Simulation summary

Task: estimate the r2SCAN meta-GGA result for KCuPaS₃ in No. 63.
Answer: average volume per atom 24.4 Å³ per atom

Task: estimate the r2SCAN+rVV10 result for Tl₃Sc₂PaS₆ in No. 12.
Answer: average volume per atom 24.9 Å³ per atom

Task: estimate the r2SCAN meta-GGA result for CuGaZrSe₃ in No. 63.
Answer: average volume per atom 22.1 Å³ per atom

Task: estimate the r2SCAN+rVV10 result for ScPTe in No. 25.
Answer: average volume per atom 24.8 Å³ per atom

Task: estimate the r2SCAN meta-GGA result for Np₂Zr₂O₅Se₂ in No. 139.
Answer: average volume per atom 18.3 Å³ per atom

Q: What does r2SCAN meta-GGA give for BaNb3O7N in Cm?
A: The average volume per atom is 15.0 Å³ per atom.

Q: What does r2SCAN meta-GGA give for Cr2RuPt9 in P4/mmm?
A: The average volume per atom is 14.9 Å³ per atom.

Q: What does r2SCAN+rVV10 give for Ba₅Bi₃F in No. 140?
A: The average volume per atom is 39.2 Å³ per atom.

Q: What does r2SCAN+U+rVV10 give for K₄Ti₄OI₁₂ in No. 8?
A: The average volume per atom is 36.0 Å³ per atom.

Task: estimate the r2SCAN meta-GGA result for FeZr₄S₈ in No. 12.
Answer: average volume per atom 20.8 Å³ per atom

Task: estimate the r2SCAN meta-GGA result for LaNiRh in No. 74.
Answer: average volume per atom 17.4 Å³ per atom

Task: estimate the r2SCAN meta-GGA result for NiRhZnGe in No. 119.
Answer: average volume per atom 12.8 Å³ per atom

Q: What does r2SCAN meta-GGA give for ScZrMo₄ in No. 216?
A: The average volume per atom is 18.1 Å³ per atom.

Q: What does r2SCAN meta-GGA give for CePt3Be2 in P6/mmm?
A: The average volume per atom is 15.4 Å³ per atom.

Q: What does r2SCAN meta-GGA give for La2Y3Sn4 in P21/c?
A: The average volume per atom is 30.1 Å³ per atom.

Task: estimate the r2SCAN meta-GGA result for La9InGe3S21 in R3.
Answer: average volume per atom 24.2 Å³ per atom